First-principles data

Crystal & Symmetry & Case & Functional & Result \\
\hline
CsK2RhO2 & I4/mmm & - & DFT-HSE06 & calculated energy gap 2.68 eV \\
Ni$_2$VZn$_3$ & P4/mmm, No. 123 & at the lattice parameters of NbNi$_2$Zn$_3$ & DFT-r2SCAN & density of states within about 0.2 eV of the Fermi energy 0.577 states/eV per atom \\
Br$_6$CrMgRb & P312, No. 149 & - & PET-OMat-S (machine-learned potential) & lowest ω$_{opt}$(Γ) (< 0 if imaginary) 43.29 cm^-1 \\
As$_2$NiPdY$_2$ & Pmc2$_1$, No. 26 & - & TASK & calculated energy gap 0.00 eV \\